Computed values

Compound & Case & Theory & Remark & Minimum O-Mo distance between adsorbate O and surface Mo [Å] \\
\hline
hexafluoroacetylacetone (enol) adsorbed on Mo(110), with half a layer of O in threefold hollows (2×1) & coverage 0.89 per nm², intact & vdW-DF2 & at best metastable, as a reacted form is lower in r2SCAN+rVV10 & 2.16 \\